We ran PBEsol+DMFT on CrPt2Pd (P4/mmm) and found that its largest screened d-shell local moment in the paramagnetic phase is 3.698 Bohr magnetons and its instantaneous d-shell moment (maximum over sites) is 3.904 Bohr magnetons.

When LaIrAl5 (P4/mmm) is calculated with GGA-PBEsol, the atomic volume is 19.0 Å^3/atom.

We ran BLYP on tetragonal SrCuO2 and found that its electronic density of states near the Fermi level (within about 0.2 eV) is 0.200 states/eV per atom and its average Fermi velocity is 6.258 10⁵ m/s.

When CaCuAg (Imma) is calculated with GGA-PBEsol, the resistivity ρ at 300 K is 17.7 μΩ·cm.